First-principles data

crystal, space group, functional, formation energy [eV/atom]
Hg3Ga3SbAs2Te3, Cm, r2SCAN meta-GGA, -0.22
CuMg2AlTe4, I-42m, DFT (PBEsol), -0.53
Al4Ga, I4/m, DFT-LDA, 0.01
caesium lead bromide, I4/mcm, SevenNet-0+D3(BJ) (machine-learned potential), -1.54
Fe2In3, P-3m1, r2SCAN meta-GGA, 0.12
HfPtPd2, I4/mmm, MACE-MPA-0 (machine-learned potential), -0.89
Ba5Bi2OSe, P4/mmm, r2SCAN meta-GGA, -1.81
lithium tellurite, P321, r2SCAN meta-GGA, -1.57